(2×1)-reconstructed Si0.5Ge0.5(100) surface with each dimer atom terminated by one hydrogen atom, etch step (*GeH)(*Si)2SiH + H2O2(g) → (*Si)2SiH(OH) + *GeH(OH) (H2O2 breaking the Si-Ge dimer bond), target Si bound before the step to H at 1.49 Å, Ge at 2.46 Å and two Si neighbours at 2.35 and 2.36 Å, 2.46 Å bond severed, in-plane cell area 1.22 nm²
functional: rev-vdW-DF2//r²SCAN+rVV10
remark: not checked against measurements; one random arrangement of the alloy
pre-reaction adsorption energy (negative = favorable): -0.24 eV
energy change on forming the product from the separated reactants: -4.41 eV

an O vacancy with added F near the interface of amorphous Al2O3 on SnO(001), 1.1 Å into the amorphous Al2O3 from interface 1
functional: HSE06+D3(BJ)
remark: one site in one model
net spin polarization N↑ − N↓ in charge state -1: 0.00 μB
shortest bond distance from the F atom, to a neighbouring Al, charge state -1: 1.811 angstrom
intrinsic atomic orbital (IAO) partial charge of F in charge state -1: -0.50 e

bare α-Al2O3 (0001) substrate, C atom (in C5H7O2; bonded to 3 H and C; one of 2 alike) of reacted acetylacetone (enol) (split into C5H7O2 (on Al) and H (on O)), coverage 0.73 × 10¹⁴ cm⁻²
functional: r²SCAN ΔSCF on r²SCAN+rVV10 geometries
remark: not checked against measurements; other products may be lower
ΔBE(C 1s) relative to the C bonded to 3 H and C in gaseous acacH, average of 2 such atoms: -0.68 eV
initial-state part of the C 1s shift (relative to C bonded to 3 H and C in gaseous Hacac, a mean over 2 such atoms): 0.27 eV
final-state (screening) part of the C 1s shift (relative to C bonded to 3 H and C in gaseous Hacac, a mean over 2 such atoms): -0.95 eV

amorphous In-Zn oxide (In:Zn = 1:1), O atom (bonded to 1 In and 2 Zn; to 2 In and 2 Zn without the defect; 2.84 Å from the defect) at an O vacancy with one H 3.4 Å away (charge -1; as H on metal; the missing O was bonded to 3 In and 1 Zn; the metals nearest to the vacant site are Zn at 1.6 Å, In at 1.9 Å, In at 1.9 Å, In at 2.8 Å and In at 3.4 Å)
functional: LAK on r²SCAN geometries
remark: such values missed their lab check; a learned potential made the glass; it may ionize in a larger cell; metals trap two of the electrons, and in HSE06 such forms are almost never as stable as charge +1
oxygen-17 quadrupolar coupling C_Q: 5.05 MHz

monoclinic ZrO2 in P21/c, Ga on Zr's site next to a vacancy of O, in its lowest form at each charge
functional: r2SCAN
remark: not checked against measurements
minimum principal component of the elastic dipole tensor, charge state -1, Fermi level at the valence band maximum (positive for expansion): -7.8 eV
second-largest principal value of the elastic dipole tensor P_ij at q = -1 with the Fermi level at the valence band edge (positive sign for expansion): -1.1 eV
largest principal elastic dipole component, q = -1, Fermi level referenced to and set at the VBM (positive sign for lattice dilation): 1.2 eV

bare NiAl(110), ordered monolayer of the phosphonic acid C8H19O3P (R-PO(OH)2 → RPO3H* + ½ H2, R = octyl), 4.33 molecules per nm², 1 per cell
functional: r²SCAN+rVV10 on rev-vdW-DF2 geometries
remark: this kind of calculation missed its lab check; such changes were mostly too negative
coating-induced work function change: -2.03 eV

Ru in P63/mmc, randomly placed Ta atoms on Ru sites, 6.2 per 100 lattice sites
functional: PBEsol
typical Ta–Ta nearest-neighbor distance: 3.57 angstrom
typical interatomic distance from tantalum to the closest ruthenium atom: 2.64 angstrom
typical Ru–Ru nearest-neighbor distance: 2.61 angstrom

freestanding GaN thin film with (0001) orientation and 6 cation layers derived from the wurtzite structure (P63mc), 2×2 in-plane supercell, A = 35 Å², 2 OH⁻ added to the positive termination and an equal number of H⁺ to the negative one
functional: r²SCAN+rVV10
remark: not checked against measurements
layer-averaged cation Bader charge (cation layer 1, numbered from the positive face of the polarisation): 1.65 e
layer-averaged cation Bader charge (cation layer 2, numbered from the positive face of the polarisation): 1.63 e
layer-averaged cation Bader charge (cation layer 3, numbered from the positive face of the polarisation): 1.63 e
layer-averaged cation Bader charge (cation layer 4, numbered from the positive face of the polarisation): 1.63 e
layer-averaged cation Bader charge (cation layer 5, numbered from the positive face of the polarisation): 1.63 e
layer-averaged cation Bader charge (cation layer 6, numbered from the positive face of the polarisation): 1.64 e

a-InGaZnO (In:Ga:Zn = 3:2:1), Ga atom (bonded to 4 O; 3.55 Å from the defect) at an O vacancy (charge 0; the missing O was bonded to 1 In, 2 Ga and 1 Zn; nearest metals In at 1.6 Å, Ga at 1.6 Å, Ga at 2.7 Å, Zn at 3.1 Å and Ga at 3.2 Å)
functional: r2SCAN
remark: such values missed their lab check; a learned potential made the glass; the structure isn't a minimum in HSE06
⁷¹Ga QCC (C_Q): 8.4 MHz
asymmetry η_Q of the quadrupole coupling tensor: 0.59

ScBr3 + SiH2I2 → ScBr2I + SiH2BrI (gas-phase ligand exchange)
functional: ωB97X-D3(BJ)
length of the newly formed Sc–I bond in the first product: 2.61 angstrom
Sc–I Mayer bond order in the first product (new bond): 1.19
Hirshfeld stockholder charge on the first product's scandium atom: 0.55 e
length of the newly formed Si–Br bond in the second product: 2.20 angstrom
Mayer bond order of the second product's new silicon–bromine bond: 1.17
Hirshfeld charge at the Si center of the second product: 0.27 e

CH3CHCH* dissociation to CH2CHCH* + H* at the (100) surface of iridium
functional: harmonic transition-state theory on r²SCAN+rVV10//rev-vdW-DF2
remark: the same calculation in rev-vdW-DF2 missed its lab check on barriers
log10 of the forward rate constant in s⁻¹ at 200 °C: 8.5
log10 of the forward rate constant in s⁻¹ at 300 °C: 9.2
log10 of the forward rate constant in s⁻¹ at 400 °C: 9.6
log10(k_rev/s⁻¹) at 300 °C, per site at unit coverages: 2.1

WH(O)Cl3 + H2 → WH2(O)Cl2 + HCl (gas-phase protonolysis)
functional: transition-state theory with Eckart tunneling on PBE0-D3(BJ)//ωB97X-D3(BJ) (ωB97X-V for some structures)
remark: the same calculation in ωB97M-V missed its lab check on rates
common logarithm of the high-pressure limiting rate coefficient in cm³ molecule⁻¹ s⁻¹ at 100 °C: -26.9
common logarithm of the high-pressure limiting rate coefficient in cm³ molecule⁻¹ s⁻¹ at 200 °C: -23.8
common logarithm of the high-pressure limiting rate coefficient in cm³ molecule⁻¹ s⁻¹ at 300 °C: -21.7
common logarithm of the high-pressure limiting rate coefficient in cm³ molecule⁻¹ s⁻¹ at 400 °C: -20.3

elementary step Mo(PF3)4* → Mo(PF3)3* + PF3* over Mo/Si-terminated MoSi2(110) (tetragonal phase)
functional: harmonic transition-state theory on rev-vdW-DF2
remark: this method missed its lab check on barriers; a ligand is bound by another atom than usual; an earlier saddle may be higher; no saddle was found on the path
log10(k_rev/s⁻¹) at 300 °C, per site at unit coverages: -1.1

interstitial oxygen near the interface between amorphous HfO2 and the underlying amorphous In2O3, 1.0 Å into the amorphous In2O3 from interface 1, bonded to 1 Hf + 2 In at charge +2, bonded to 2 Hf + 2 In at charge -2, Fermi level at the VBM of amorphous In2O3, against O2 molecules
functional: r2SCAN
remark: one site in one model; the defect moves or rebonds away from this site; not converged with the cell's size; its depth differs with its charge; not checked against measurements
E^f (q = -1): 1.87 eV
E^f (q = -2): 2.50 eV

gaseous RhO2, name: rhodium dioxide
functional: binary-encounter-Bethe (BEB) theory on G0W0 levels//ωB97X-D3(BJ)
remark: not checked against measurements
10 eV total electron ionisation (EI) cross-section: 0.00328 Å²
12 eV total electron ionisation (EI) cross-section: 0.145 Å²
15 eV total electron ionisation (EI) cross-section: 0.914 Å²
20 eV total electron ionisation (EI) cross-section: 2.59 Å²
30 eV total electron ionisation (EI) cross-section: 4.99 Å²
50 eV total electron ionisation (EI) cross-section: 7.22 Å²

the reaction Al(N(CH3)2)2(CH3O)* → Al(N(CH3)2)(CH3O)* + N(CH3)2* on Al-terminated D023-ZrAl3(110)
functional: rev-vdW-DF2
Al-N bond length in the transition state (breaking bond): 3.13 angstrom
rigid-slab imaginary frequency at the first-order saddle point, given as a positive number: 123 cm-1
net Bader charge of the adsorbate at the transition state: -1.56 e
zero-point energy correction to the forward activation energy: -0.08 eV